Calculated properties

1. LiTlMgTe2 (space group I-4m2): r2SCAN+rVV10 calculated density 5.51 g/cm3, energy relative to the most stable decomposition products 26 meV/atom, E_coh 2.98 eV atom⁻¹